{"compound": "first transition state in the aqueous cleavage of the Si-O bond of Si(NH2)3-OSiH3 (a cluster model of silicon oxynitride) by two HF", "system": "3 further explicit waters, etchant at 1 mol/L, its parts already together, associative path; at this point: Si-F forms and H transfer", "method": "ωB97M-V/SMD//B3LYP-D4", "Wiberg bond index of the Si–O bond to the leaving group": 0.75, "IAO partial charge of the central Si [e]": 1.82, "net atomic charge of the leaving O from IAO population analysis [e]": -1.00, "WBI of the forming Si–F bond": 0.08}
{"compound": "the first intermediate in the aqueous cleavage of the Si-O bond of Si(OSiH3)2(OH)-OSiH3 (a cluster model of SiO2) by HF with H3PO4", "system": "3 further explicit waters, etchant at 1 mol/L, its parts already together, associative path; at this point: adduct", "method": "ωB97M-V/SMD//B3LYP-D4", "Wiberg bond index of the Si–O bond to the leaving group": 0.68}
{"compound": "third transition state in the aqueous cleavage of the Si-O bond of SiF3-OTi(OH)3 (a cluster model of a silicate of Ti) by HF with H3O⁺", "system": "3 further explicit waters, etchant at 1 mol/L, its parts already together, associative path; at this point: Si-O breaks and H transfer", "method": "ωB97M-V/SMD//B3LYP-D4", "Wiberg bond index of the Si–O bond to the leaving group": 0.18, "IAO partial charge of the central Si [e]": 2.01, "net atomic charge of the leaving O from IAO population analysis [e]": -0.54}
{"compound": "intermediate in the aqueous cleavage of the Si-O bond of Si(CH2CH2CF3)(CH3)2-OSiH3 (a cluster model of a silylated oxide or low-k film) by water", "system": "3 further explicit waters, in pure water, associative path; at this point: adduct", "method": "ωB97M-V/SMD//B3LYP-D4", "Wiberg bond index of the Si–O bond to the leaving group": 0.47, "IAO partial charge of the central Si [e]": 1.54, "net atomic charge of the leaving O from IAO population analysis [e]": -1.01}
{"compound": "first transition state for cleavage of the Si–O bond in the SiO2 cluster model Si(OH)3-OSi(OH)2F by HF2⁻ in aqueous solution", "system": "3 further explicit waters, etchant at 1 mol/L, associative path; at this point: Si-F forms", "method": "ωB97M-V/SMD//B3LYP-D4", "Wiberg bond index of the Si–O bond to the leaving group": 0.68, "IAO partial charge of the central Si [e]": 1.93, "net atomic charge of the leaving O from IAO population analysis [e]": -1.02, "WBI of the forming Si–F bond": 0.20}
{"compound": "first transition state in the aqueous cleavage of the Si-O bond of Si(OH)3-OSi(CH3)3 (a cluster model of a silylated oxide or low-k film) by H3PO4", "system": "3 further explicit waters, etchant at 1 mol/L, associative path; at this point: Si-O forms", "method": "ωB97M-V/SMD//B3LYP-D4", "Wiberg bond index of the Si–O bond to the leaving group": 0.73, "IAO partial charge of the central Si [e]": 1.89, "net atomic charge of the leaving O from IAO population analysis [e]": -1.00, "WBI of the forming Si–O bond": 0.24}
{"compound": "first activated complex in the rupture of the Si-O bond of the SiO2 model cluster Si(OH)2F-OSi(OH)3 by the F⁻ anion in aqueous medium", "system": "1 further explicit water, etchant at 1 mol/L, associative path; at this point: Si-F forms", "method": "ωB97M-V/SMD//B3LYP-D4", "Wiberg bond index of the Si–O bond to the leaving group": 0.71, "IAO partial charge of the central Si [e]": 1.98, "net atomic charge of the leaving O from IAO population analysis [e]": -1.03, "WBI of the forming Si–F bond": 0.18}
{"compound": "intermediate in the aqueous cleavage of the Si-O bond of Si(OH)2-O in the ring Si(OH)2O(SiH2O)3 (a cluster model of SiO2) by HO2⁻ (keeping its O-O bond)", "system": "3 further explicit waters, etchant at 1 mol/L, associative path; at this point: adduct", "method": "ωB97M-V/SMD//B3LYP-D4", "Wiberg bond index of the Si–O bond to the leaving group": 0.62, "IAO partial charge of the central Si [e]": 1.86, "net atomic charge of the leaving O from IAO population analysis [e]": -1.01}
{"compound": "second transition state in the aqueous cleavage of the Si-O bond of Si(OSiH3)2(OH)-OH (a cluster model of SiO2) by OH⁻", "system": "3 further explicit waters, etchant at 1 mol/L, associative path; at this point: Si-O breaks and H transfer", "method": "ωB97M-V/SMD//B3LYP-D4", "Wiberg bond index of the Si–O bond to the leaving group": 0.19, "IAO partial charge of the central Si [e]": 1.89, "net atomic charge of the leaving O from IAO population analysis [e]": -0.90}
{"compound": "the second intermediate in the aqueous cleavage of the Si-O bond of SiF3-OSiH3 (a cluster model of SiO2) by water", "system": "6 further explicit waters, in pure water, associative path; at this point: adduct", "method": "ωB97M-V/SMD//B3LYP-D4", "Wiberg bond index of the Si–O bond to the leaving group": 0.66, "IAO partial charge of the central Si [e]": 2.00, "net atomic charge of the leaving O from IAO population analysis [e]": -1.01}
{"compound": "second intermediate in the aqueous cleavage of the Si-O bond of SiF-O at a corner of the cube Si8O12, whose other corners bear H (a cluster model of SiO2) by HF2⁻", "system": "3 further explicit waters, etchant at 1 mol/L, associative path; at this point: adduct", "method": "ωB97M-V/SMD//B3LYP-D4", "Wiberg bond index of the Si–O bond to the leaving group": 0.47, "IAO partial charge of the central Si [e]": 1.91, "net atomic charge of the leaving O from IAO population analysis [e]": -0.97}
{"compound": "the third transition state in the aqueous cleavage of the Si-O bond of Si(OH)3-OSO2OH (a cluster model of SiO2 in sulfuric acid) by H3PO4 with H3O⁺", "system": "3 further explicit waters, etchant at 1 mol/L, its parts already together, associative path; at this point: Si-O breaks", "method": "ωB97M-V/SMD//B3LYP-D4", "Wiberg bond index of the Si–O bond to the leaving group": 0.26, "IAO partial charge of the central Si [e]": 1.91, "net atomic charge of the leaving O from IAO population analysis [e]": -0.97}
{"compound": "the first intermediate in the aqueous cleavage of the Si-O bond of Si(CH3)F2-OSiH3 (a cluster model of a low-k organosilicate) by H3PO4", "system": "3 further explicit waters, etchant at 1 mol/L, associative path; at this point: adduct", "method": "ωB97M-V/SMD//B3LYP-D4", "Wiberg bond index of the Si–O bond to the leaving group": 0.68, "IAO partial charge of the central Si [e]": 1.86, "net atomic charge of the leaving O from IAO population analysis [e]": -1.00}
{"compound": "second transition state in the aqueous cleavage of the Si-O bond of Si(OH)2F-OH by water (helped by H3PO4)", "system": "3 further explicit waters, etchant at 1 mol/L, associative path; at this point: 2 H transfers", "method": "ωB97M-V/SMD//B3LYP-D4", "Wiberg bond index of the Si–O bond to the leaving group": 0.64, "IAO partial charge of the central Si [e]": 1.93, "net atomic charge of the leaving O from IAO population analysis [e]": -0.85}
{"compound": "the second intermediate in the aqueous cleavage of the Si-O bond of Si-OH at a corner of the cage Si4O6, whose other corners bear H (a cluster model of SiO2) by water (helped by H3PO4)", "system": "3 further explicit waters, etchant at 1 mol/L, associative path; at this point: adduct", "method": "ωB97M-V/SMD//B3LYP-D4", "remark": "a structure keeps a stray imaginary mode", "Wiberg bond index of the Si–O bond to the leaving group": 0.76, "IAO partial charge of the central Si [e]": 1.86, "net atomic charge of the leaving O from IAO population analysis [e]": -0.90}
{"compound": "1st intermediate of aq. Si-O cleavage by H3PO4 (SiF3-OSiH3, cluster model for SiO2)", "system": "4 further explicit waters, etchant at 1 mol/L, associative path; at this point: adduct", "method": "ωB97M-V/SMD//B3LYP-D4", "Wiberg bond index of the Si–O bond to the leaving group": 0.71, "IAO partial charge of the central Si [e]": 2.01, "net atomic charge of the leaving O from IAO population analysis [e]": -1.02}